First-principles data

Task: estimate the LDA result for Os4GeSi3 (R3) (-1.5% biaxial strain in the (11-20) plane) (remark: doubtful).
Answer: hole mass (harmonic mean over directions) 1.345 m_e

Q: What does r²SCAN give for monoclinic Rb2AuCuO2 (C2/m) (remark: doubtful)?
A: The hole mass (harmonic mean over directions) is 0.591 m_e.

Q: What does GGA-PBE give for tetragonal Ba2SrTi3O9 (P4/mmm) (-4.5% uniaxial strain along [100])?
A: The hole mass (harmonic mean over directions) is 1.149 m_e.

Q: What does GGA-PBE give for RbKNb2O6 (P4/mmm) (+1.6% uniaxial strain along [001]) (remark: doubtful)?
A: The hole mass (harmonic mean over directions) is 1.526 m_e.

Task: estimate the PBE+D3(BJ) result for rocksalt silver chloride (+1.6% biaxial strain in the (111) plane) (remark: doubtful).
Answer: hole mass (harmonic mean over directions) 0.680 m_e

Task: estimate the GGA-PBE result for orthorhombic BaTiSe2H2 (Pmm2).
Answer: hole mass (harmonic mean over directions) 0.367 m_e

Q: What does GGA-PBEsol give for rhombohedral BaSrNI (R3m) (remark: doubtful)?
A: The hole mass (harmonic mean over directions) is 8.297 m_e.

Task: estimate the GGA-PBE result for monoclinic NaOH (P21/m) (+2.25% biaxial strain in the (010) plane) (remark: doubtful).
Answer: hole mass (harmonic mean over directions) 1.360 m_e